Within r2SCAN meta-GGA, a (10-11)-oriented MgFe6Ge4 surface (space group R-3m, no. 166) (4.2 Å thick film) is found to have a magnetization M of 1.48 Bohr magnetons per atom.